wurtzite AlN (P63mc), Hf on Al's site next to Ti on Al's site, charge -1, spin 3/2, about C1 symmetry, nucleus: Al with 4 N at 1.80 to 1.91 Å, 3.2 Å from the atom with the most spin
functional: PBEsol on HSE06 geometries
remark: the ground state is unsure; the isotropic part lacks core polarization
²⁷Al isotropic hyperfine coupling constant: 18.5 MHz
axial part b of the aluminum-27 hyperfine interaction (A∥ = A<sub>iso</sub> + 2b): 1.03 MHz